First-principles data

| Formula | Symmetry | System | Method | Volume [Å³/atom] |
|---|---|---|---|---|
| Y₃PdNiCuSi₃ | No. 174 | ε_biax = -1.2% in the (0001) plane | HISS | 17.4 |